DFT results

beta-GaS (P63/mmc) (+1.5% uniaxial strain along [1-100]) was studied in PET-OMAD-S+D3(BJ) (machine-learned potential), where its strain energy equals 1.588 meV atom⁻¹ and its uniaxial normal stress (compression negative) equals 1.617 GPa.